DFT results

detailed balance with unit sticking on rev-vdW-DF2 gives adsorbed NHCHCHNH on Al/Ni-terminated NiAl(110) (remark: this method missed its lab check on binding energies) a log10(k_des/s⁻¹) at 200 °C of -4.5, a log10(k_des/s⁻¹) at 300 °C of -0.4 and a log10(k_des/s⁻¹) at 400 °C of 2.4.